Calculated properties

We ran r2SCAN+D3(BJ) on triclinic SnGe₃Se₄S₄ (P1, No. 1) and found that its density is 3.983 g/cm³, its mean distance to the nearest neighbour is 2.292 Å, its lattice constant a is 6.202 Å, its lattice constant b is 6.215 Å, its lattice constant c is 8.566 Å and its mean distance from Ge to its 4 nearest neighbours is 2.288 Å. We ran r²SCAN on Zr4Se3S (C2) and found that its density is 6.716 g/cm³, its mean distance to the nearest neighbour is 2.702 Å, its lattice constant a is 5.031 Å, its lattice constant b is 12.38 Å, its lattice constant c is 5.030 Å and its β of the conventional cell is 90.24 °. We ran r²SCAN on Ti2NbVPt12 (I4/mmm) and found that its density is 17.58 g/cm³, its mean distance to the nearest neighbour is 2.753 Å, its lattice constant a is 5.561 Å, its lattice constant c is 15.77 Å, its mean distance from V to its 12 nearest neighbours is 2.792 Å and its mean distance from Nb to its 12 nearest neighbours is 2.787 Å. When orthorhombic TiTa₄Hf₃Si₄ (Amm2, No. 38) is calculated with r²SCAN, the density is 11.71 g/cm³, the mean distance to the nearest neighbour is 2.616 Å, the lattice constant a is 5.119 Å, the lattice constant b is 8.853 Å, the lattice constant c is 8.882 Å and the mean distance from Ti to its 15 nearest neighbours is 3.056 Å.